Simulation summary

Q: What does DFT-LDA give for FeCu2Ga4 [I4/mmm] (lattice parameters set to FeCu2Al4 values)?
A: The mean density of states in a window of roughly ±0.2 eV centred on E_F is 0.521 states/eV per atom, the electron spin polarization in an energy window around E_F is -36.46 % and the highest spin magnetic moment among all atomic sites is 0.729 μ_B.

Task: estimate the r2SCAN+rVV10 result for TeO2 [Aea2].
Answer: mean density of states in a window of roughly ±0.2 eV centred on E_F 0.026 states/eV per atom

Q: What does r2SCAN+rVV10 give for GaAlNSb [P3m1]?
A: The mean density of states in a window of roughly ±0.2 eV centred on E_F is 0.257 states/eV per atom.

Task: estimate the BEEF-vdW result for CdSnTe2 [R-3m].
Answer: mean density of states in a window of roughly ±0.2 eV centred on E_F 0.172 states/eV per atom